First-principles data

α-cristobalite SiO2 cut along the (101) plane and hydroxylated to 4.9 Q³ Si–OH groups per nm², etch step (*O)3SiF + HF(g) → (*O)2SiF2 + *OH (HF breaking the Si-O back bond; biaxially strained by +4%), 1.76 nm² cell | HSE06-D3(BJ)//r2SCAN+rVV10 (remark: r2SCAN+rVV10 missed its lab check on barriers; a higher saddle may lie on the way) | activation barrier (from the adsorbed state): 1.67 eV | transition-state energy (relative to the separated reactants): 0.94 eV | reverse barrier: 1.17 eV